Calculated properties

With r²SCAN+rVV10 in VASP, we obtain for NH3 adsorbed on the fluorinated m-ZrO2(-111) surface with a surface F density of 18.0 nm⁻² (undissociated, 0.75 molecules/nm²) (remark: not checked against measurements; the surface is metastable, as it has a lower form; a bond of the surface opens) an E_slab+ads − E_slab − E_ads,free of -1.35 eV. Calculations on an O atom (bonded to 2 In and 2 Ga; 2.30 Å from the defect) at an O vacancy holding one H (charge +1; as H on metal; the missing O was bonded to 2 In and 1 Ga; nearest metals Ga at 1.9 Å, In at 2.2 Å, In at 2.4 Å, Ga at 3.0 Å and Ga at 3.4 Å) in a-InGaO (In:Ga = 1:2) with LAK on r²SCAN geometries (remark: such values missed their lab check; a learned potential made the glass) yield an oxygen-17 quadrupolar coupling C_Q of 2.78 MHz. Calculations on aqueous-phase Si–O bond scission by HF + H3O⁺ in the SiO2 model cluster SiF3-OSi(OSiH3)3 (3 extra explicit H2O, [preassociated etchant] = 1 M, associative mechanism) with r²SCAN-D4/SMD//B3LYP-D4 (remark: this method missed its lab check; in ωB97M-V/SMD it lies below a neighboring minimum, so is no barrier from that side) yield a ΔG‡ for H transfer via TS3 measured from the separated reactants at 25 °C of 23.7 kJ/mol. Calculations on splitting of chemisorbed N(CH3)2 into adsorbed CH3NCH2 and a hydrogen adatom on Si-terminated CoSi2(111) with r²SCAN+rVV10//rev-vdW-DF2 (remark: the same calculation in rev-vdW-DF2 missed its lab check) yield a forward activation barrier from the adsorbed reactant of 1.34 eV. With ωB97X-D3(BJ), we obtain for gaseous TeOCl2⁺ (doublet, cation of: dichlorooxotellurium) a ZPE correction of 0.126 eV. Calculations on the gas-phase reaction HfEtCl3 → HfHCl3 + C2H4 with ωB97M-V//PBE0-D3(BJ) in PySCF (remark: not checked against measurements; the saddle lies below the separated products) yield a one-step enthalpy of the transition state relative to the reactants at 298 K of 128.1 kJ/mol. Calculations on P21/c-phase ZrO2 with an uncompensated oxygen-vacancy concentration of 1.56% of oxygen sites (variable-cell relaxation to zero stress, Zr32O63 supercell) with DFT (PBEsol) (remark: not checked against measurements) yield a shortest cell edge in the pseudocubic setting of 5.126 Å, an intermediate pseudocubic lattice constant of 5.215 Å and a longest pseudocubic lattice parameter of 5.284 Å. Calculations on an O vacancy (charge +1; the missing O was bonded to 3 In and 1 Ga; nearest metals In at 2.0 Å, In at 2.3 Å, In at 2.5 Å, Ga at 2.7 Å and Zn at 3.5 Å) in amorphous InGaZnO4 of low density (4.75 g/cm³) with DFT (r2SCAN) (remark: not checked against measurements; a learned potential made the glass; this form is never the stable one in HSE06) yield an rms width of the whole ESR spectrum from In, Ga and H hyperfine coupling of 385.9 mT, a standard deviation of the complete electron paramagnetic resonance line shape from hyperfine coupling to all indium, gallium and hydrogen nuclei but the single largest contributor of 55.9 mT and a spin delocalization (participation ratio, fraction of the ~170-atom cell) of 0.044. With r²SCAN+rVV10//rev-vdW-DF2, we obtain for MoP (P-6m2) (remark: not checked against measurements) a formation energy per atom (from solid Mo and black phosphorus) of -0.73 eV/atom. With ωB97M-V/C-PCM//B3LYP-D4, we obtain for the aqueous oxidation of the Ge-H bond of GeH(GeH3)(OH)-H (a cluster model of germanium) by peracetic acid (3 further explicit waters, etchant at 1 mol/L, one-step oxidation) (remark: this method missed its lab check; the change with temperature is unreliable; B3LYP-D4 and ωB97M-V disagree, so the saddle may be misplaced; probably too high, as this functional overestimates saddles with a long O-O bond; ωB97M-V's barriers for Ge and SiGe are far above those from measured etch rates) a log10(k_Eyring/s⁻¹) per bond at 80 °C with 1 mol/L etchant of -7.9. Calculations on the reaction NH3* + F* → NH2* + HF* on the Ir(111) surface with harmonic transition-state theory on r²SCAN+rVV10//rev-vdW-DF2 (remark: the same calculation in rev-vdW-DF2 missed its lab check on barriers) yield a log₁₀(k_−1/s⁻¹), reverse step, per site with θ = 1 for each reacting adsorbate, T = 300 °C of 8.4. Calculations on interstitial H near the interface of SiO2 on Si(001) (model 2) (7.3 Å into the Si from interface 1, bonded to 2 Si at charge +1, bonded to 1 Si at charge -1) with TASK (remark: one site in one model; shallow levels aren't counted; its depth differs with its charge) yield a q(E_F = E_VBM), Si of 1 e and an equilibrium charge state at E_F = E_C in Si of -1 e. With r²SCAN+rVV10, we obtain for a C atom (bonded to H, 2 C and Ir; C-C 1.42 to 1.43 Å, C-Ir 2.27 Å; one of 2 alike) of gaseous (1,3-cyclohexadiene)(methylcyclopentadienyl)iridium (Ir(MeCp)(chd)) (isolated molecule) a r(C-H) of 1.08 Å. Calculations on gaseous Zn(CH3)Cl with ωB97X-D3(BJ) yield an electric dipole moment of 2.49 D. Calculations on I41/amd TiO2 (anatase) as a freestanding (110) slab 6 cation layers thick (clean slab) with one-shot HSE06 on r²SCAN+rVV10 orbitals and geometries (remark: not checked against measurements; these methods wrongly put other TiO2 phases below rutile) yield a ΔE vs. bulk rutile (P42/mnm) of 522.9 meV per cation and a bulk energy of the corresponding polymorph with respect to rutile (P42/mnm) of -90.5 meV per cation. With HSE06-D3(BJ)//r²SCAN+rVV10, we obtain for the reaction HfBr2* + F* + HBr(g) → HfBr3* + HF(g) at the added Hf atom (originally bonded to 6 F) on HfF4(100) with a single HfF4 unit added (1.52 nm² supercell) (remark: not checked against measurements) a reaction energy of ligand uptake of 0.15 eV.